formula & case & method & remark & ¹⁷O isotropic hyperfine coupling constant [MHz] & uniaxial hyperfine constant b of the oxygen-17 nucleus (A∥ = a + 2b) [MHz] \\
\hline
α-quartz SiO$_{2}$ & defect pair of germanium at the silicon position and the oxygen self-interstitial, charge +1, spin 1/2, about C1 symmetry, nucleus: O with 1 Si at 1.64 Å and 1 Ge at 1.70 Å, 2.63 Å from the atom with the most spin & r2SCAN on HSE06 geometries & in a test radical the isotropic part was over 25% off the all-electron value & -9.38 & -6.44 \\